Simulation summary

When one impact of a neutral 25 eV Ar atom on bromine-terminated silicon (100) in the 2×1 reconstruction (one Br at each end of every dimer) (incident along the normal, on a line that passes 0.53 Å from Si 2.5 Å below the top and 1.39 Å from Si 3.8 Å below the top, slab at 0 K, depths below the host's highest atom, negative above it) is calculated with r2SCAN molecular dynamics (remark: one trajectory, not a mean), the change in potential energy ΔU at t = 37.9 fs is 1.82 eV, the change in potential energy ΔU at t = 44.1 fs is 1.42 eV, the change in potential energy ΔU at t = 64.2 fs is 13.03 eV, the change in potential energy ΔU at t = 86.2 fs is 9.93 eV, the change in potential energy ΔU at t = 239.2 fs is 13.20 eV and the change in potential energy ΔU at t = 356.8 fs is 10.43 eV.
We ran DFT-r2SCAN on P on the Si site neighboring P on the Si site (PSi–PSi) in β-Si3N4 (charge -2, C1 symmetry, local vibrational mode: the 2nd highest of 4 found about its light atoms, mostly of atoms other than the defect's P, in a phonon gap) (remark: its lab check passed, but had no case like this; further local modes may be missing) and found that its ω_harm is 820 1/cm.
We ran DFT-r2SCAN on interstitial Cl in amorphous InGaZnO4 of low density (5.53 g/cm³) (charge -1, as a chloride ion, with Cl bonded to Zn at 2.24 Å, Zn at 2.36 Å) (remark: a learned potential made the glass) and found that its highest harmonic vibrational frequency of the defect atoms (host fixed) is 266 1/cm and its Bader partial charge on that chlorine is -0.63 e.
When C in No. 227 (in shear on (111) along [11-2], other stresses relaxed) is calculated with DFT-r2SCAN, the d_min(C–C) at peak stress (neighbor pairs of the unstrained lattice) is 1.49 Å and the largest separation of initially neighboring carbon atoms at the highest stress reached is 1.69 Å.
We ran RPBE-D3//r2SCAN+rVV10 on GaMe3 adsorbed on fluorinated bixbyite In2O3(111), with 10.1 F per nm² (coverage 0.56 per nm², intact) (remark: not checked against measurements; one of several forms of this termination; at best metastable, as a reacted form is lower in r2SCAN+rVV10; a bond of the surface opens) and found that its adsorbate binding energy E_b (more negative = stronger binding) is -0.70 eV.
We ran DLPNO-CCSD(T)/CBS//B3LYP-D4 plus ωB97M-V/SMD solvation on the Si-Si bond-breaking attack of HF2⁻(aq) on the SiH2F-SiH3 cluster model of silicon (3 further explicit waters, etchant at 1 mol/L, associative path) (remark: this method missed its lab check) and found that its ΔG‡ at 25 °C (maximum rise in G from the reactants or any prior minimum) is 73.5 kJ mol⁻¹ and its log10 of the reaction rate per bond in 1/s from the Eyring equation at 25 °C with 1 M etchant is -0.1.
We ran DFT-r2SCAN on the bound H–vacancy pair, with the vacancy on the C site, in Al1 C1 Ta2 in No. 194 (H next to 6 Ta) (remark: not checked against measurements) and found that its binding energy of interstitial hydrogen to the vacancy excluding ZPE (positive for attraction) is 0.94 eV and its interstitial H–vacancy binding energy including zero-point energy (positive = attractive) is 0.96 eV.
We ran ωB97M-V//PBE0-D3(BJ) on the gas-phase reaction LaCp3 + HF → LaCp2F + CpH (remark: not checked against measurements; the saddle lies below the separated products; the reactants first form a complex; the barrier from the reactants' complex may be much higher) and found that its ΔH‡ (298 K), one step, relative to separated reactants is -17.3 kJ mol⁻¹, its single-step activation free energy from separated reactants at 298 K and 1 bar is 21 kJ mol⁻¹, its single-step activation free energy from separated reactants at 500 K and 1 bar is 48 kJ mol⁻¹ and its single-step activation free energy from separated reactants at 700 K and 1 bar is 75 kJ mol⁻¹.
We ran DFT-r2SCAN on a Ga atom (bonded to 5 O; 3.92 Å from the defect) at interstitial H (charge -1; as H on metal; nearest metals Ga at 1.5 Å, Ga at 2.7 Å, Ga at 2.9 Å, Ga at 3.1 Å and Ga at 3.4 Å) in amorphous Ga2O3 (remark: such values missed their lab check; a learned potential made the glass; usually not the lowest form at this charge) and found that its NQCC C_Q for Ga-71 is -10.2 MHz and its asymmetry η_Q of the quadrupole coupling tensor is 0.44.
We ran scalar-relativistic Hartree-Fock on a free pair of neutral beryllium and osmium atoms (lowest electronic state found, classical scattering by the repulsive part of the potential, by centre-of-mass energy) (remark: not checked against measurements) and found that its elastic momentum-transfer cross section Q_m at 100 eV is 2.39 Å², its elastic momentum-transfer cross section Q_m at 300 eV is 1.34 Å², its elastic momentum-transfer cross section Q_m at 1000 eV is 0.631 Å² and its elastic momentum-transfer cross section Q_m at 3000 eV is 0.279 Å².
We ran r2SCAN+rVV10 on tetragonal (P42/nmc) ZrO2 doped with 12.5 at.% Ce (cation basis) (stress-free, one quasi-random Zr28Ce4O64 cell) and found that its mean net Bader charge of Ce is 2.41 e, its mean net Bader charge of Zr is 2.70 e and its mean net Bader charge of O is -1.33 e.
We ran r2SCAN+rVV10 on (Mg, Ti)-codoped w-AlN with Mg on 8.33% and Ti on 8.33% of cation sites ((0001) film at +2% biaxial strain, one quasi-random Al40Mg4Ti4N48 cell) (remark: not checked against measurements) and found that its static dielectric constant in the c-plane, strain-clamped is 8.92 and its c-axis static dielectric constant, strain-clamped is 11.71.
We ran transition-state theory on ωB97M-V//r2SCAN+rVV10 on the reaction N-H* + HfCpCl3 → N-Hf(C5H5)Cl2* + HCl (HfCpCl3 = trichloro(cyclopentadienyl)hafnium) on AlN(0001), with NH2 on three in four of the top Al atoms and NH3 on the rest (1.00 nm² cell, gas at 10 Pa) (remark: r2SCAN+rVV10 missed its lab check on sticking probabilities; the polar slab has an unscreened field) and found that its Arrhenius activation energy for reaction from the adsorbed state (250 °C) is 1.08 eV, its decadic logarithm of the rate coefficient in s⁻¹ for reaction out of the adsorbed state at 250 °C is 0.2 and its log10 of the reaction probability per impingement at T = 250 °C is -11.1.
We ran DFT-r2SCAN on an O vacancy in amorphous In-Zn oxide (In:Zn = 1:2) (156-atom sample no. 4) (remark: a learned potential made the glass; not checked against measurements) and found that its macroscopic migration barrier, highest saddle on the easiest long-range path minus deepest-site energy, q = +2 is 1.08 eV.
When the electron-induced heterolytic cleavage GeH2(OH2) → GeH(OH2)⁺ + H⁻ in the gas phase is calculated with CCSD(T)//ωB97X-D3(BJ) (remark: not checked against measurements), the thermochemical threshold at 0 K is 8.74 eV.
When the H interstitial (H(i)) in anatase (TiO2) (charge +1, Cs symmetry, local vibrational mode: the 2nd highest of 2, a bend or wag of H across its bond to O) is calculated with HSE06 at r2SCAN's lattice (remark: may lie within the host's longitudinal optical band), the ω_harm is 953 1/cm.
When the surface reaction AlH(CH3)F_ads → AlH(CH3)_ads + F_ads on RhAl(110), Al/Rh termination is calculated with RPBE//rev-vdW-DF2 (remark: the saddle has no imaginary mode on a rigid slab), the activation energy from the adsorbed reactant is 1.03 eV and the E_TS relative to the gas-phase reactant is -1.01 eV.
We ran r2SCAN+rVV10 on the reaction SiHCl3(g) → SiHCl2* + Cl* (dissociative adsorption; SiHCl2 goes to the C atom and Cl to the Si atom) at an atom of a step's edge and a top atom bonded to it (bare C and bare Si) on otherwise H-covered 4H-SiC(0001) with bilayer steps (2.62 nm² cell) (remark: not checked against measurements) and found that its reactant adsorption energy (negative if bound) is -0.63 eV and its reaction energy relative to the separated reactants is -2.61 eV.
When the gas-phase dissociative ionization e⁻ + NEtMe2 → NEtMe + CH3⁺ + 2 e⁻ (parent molecule: ethyldimethylamine) is calculated with r2SCAN-D4//ωB97X-D3(BJ), the thermochemical threshold at 0 K is 13.00 eV.
When tetraisopropoxohafnium adsorbed on amorphous WO3 with 4.1 OH/nm² (model of the native oxide on W) (1.46 nm² cell) is calculated with r2SCAN+rVV10 (remark: not checked against measurements; one patch of a glass that a learned potential made), the adsorption energy for molecular (undissociated) adsorption, negative if favorable is -2.45 eV.
When a C atom (bonded to 2 H, C and Ru) of intact adsorbed (2,4-dimethylpentadienyl)(ethylcyclopentadienyl)ruthenium on Ru(0001)-p(2×2)-O (θ = 1/4, hcp sites) (coverage 0.99 per nm²) is calculated with RPBE ΔSCF on r2SCAN+rVV10 geometries (remark: its lab check passed, but had no case like this), the binding energy of the C 1s photoemission line (zero at the Fermi level, calibrated using one measured line) is 283.93 eV.
When a Zr atom (in C6H18N3O3Zr; bonded to 3 N, and to 2 O of the surface) of the adsorbed product of the step O-Zr(NMe2)3* + O3 → O-Zr(NMe2)2(NMeCH2-OOOH)* (earlier: Zr(NMe2)4 binds at O-H and loses NMe2 as HNMe2) on ZrO2(-111) (monoclinic, hydroxylated, bridging OH at 4.5 nm⁻²) (coverage 0.75 per nm²) is calculated with r2SCAN on r2SCAN+rVV10 geometries (remark: the product may have lower forms), the ground-state partial charge on Zr from Bader analysis is 2.43 e, the Bader charge on Zr in the core-hole state, including the charge of the hole is 2.38 e and the ΔN_Bader of the adsorbate (core-hole state minus ground state, overestimates charge transfer) is 0.41.
We ran DD-PBE0 on HSE06 geometries on Al on Si's site next to F on O's site in alpha-quartz SiO2 in P3221 (charge +1, spin 1/2, about C1 symmetry, nucleus: Al with 3 O at 1.65 to 1.72 Å and 1 F at 1.81 Å, part of the defect, 1.72 Å from the atom with the most spin) (remark: HSE06, which gave the structure, may spread the hole too far; the isotropic part lacks core polarization) and found that its ²⁷Al isotropic hyperfine coupling constant is -48.7 MHz and its b(²⁷Al) = (A_∥ − A_iso)/2 is 1.35 MHz.
When initially bare RuAl(110), after adsorbing 4.0 Br per nm² (1.00 nm² cell) is calculated with rev-vdW-DF2//r2SCAN+rVV10 (remark: r2SCAN+rVV10 missed its lab check on level shifts; r2SCAN+rVV10's magnetism here may be an artefact), the work function is 4.92 eV and the modification-induced work function change, ΔΦ is -0.01 eV.